Within HSE06 on r2SCAN+rVV10 geometries, a free-standing (010) film of 8 cation layers cut from polar orthorhombic (Pca21) Hf0.5Zr0.5O2 (polar axis c, Hf and Zr in alternate planes, bare) (remark: not checked against measurements; the k-mesh can miss a band edge) is found to have an electron affinity from the bulk CBM, averaged over both surfaces of 2.71 eV.
a freestanding HfO2 membrane with (001) faces and 6 cation layers, derived from the monoclinic P21/c polymorph (2×1 cell, bare) was studied in r2SCAN+rVV10 (remark: not checked against measurements; the k-mesh can miss a band edge), where its electron affinity from the bulk CBM, averaged over both surfaces equals 3.23 eV.
Within HSE06 on r2SCAN+rVV10 geometries, a vacuum-separated ZrO2 (101) slab containing 4 cation planes and constructed from the tetragonal structure (space group P42/nmc) (indexed on a 3.6 × 3.6 × 5.2 Å cell, bare) (remark: not checked against measurements; the k-mesh can miss a band edge) is found to have an electron affinity from the bulk CBM, averaged over both surfaces of 2.57 eV.